HI adsorbed on the Ir(111) surface precovered with 2.9 × 10^14 PF3/cm² (1.03 nm² of surface per periodic cell) was studied in rev-vdW-DF2, where its Bader charge on the adsorbate (net) equals 0.28 e, its adsorbate-induced work function change equals -0.53 eV and its harmonic ν_max of the adsorbate equals 2028 cm-1.

Within rev-vdW-DF2, the COOH adsorbate on Rh(111) with an existing adlayer of 1.9 C5H4Me per nm² (1.57 nm² of surface per periodic cell) is found to have a Bader charge on the adsorbate (net) of -0.35 e, an adsorbate-induced work function change of 0.20 eV and a harmonic ν_max of the adsorbate of 3497 cm-1.